First-principles data

scheelite-type lithium gadolinium fluoride
functional: HSE06+D3
remark: of the electrons alone, at long wavelengths
refraction index: 1.50
birefringence: 0.0346

cubic SrTiO3 [Pm-3m]
functional: RPBE
remark: of the electrons alone, at long wavelengths
refraction index: 2.51
birefringence: 0.000
experiment: refractive index = 2.409 (single crystal, at 589 nm, Verneuil boule); SrTiO3 (phase not stated): size of the birefringence = 0.0024 (single crystal, fully 18O-substituted, approximate low-temperature maximum, under 1.40 kV/cm along [110], rotating analyzer)

double perovskite lanthanum magnesium titanate, r2SCAN-D4 optimized structure
functional: DFT (r2SCAN)
remark: of the electrons alone, at long wavelengths
refraction index: 2.19
birefringence: 0.0329

MnNb2O6 [Pbcn], on the r2SCAN+D4 structure
functional: hybrid DFT (HSE06)
remark: on the structure from r²SCAN+D4, of the electrons alone, at long wavelengths
refraction index: 2.23
birefringence: 0.105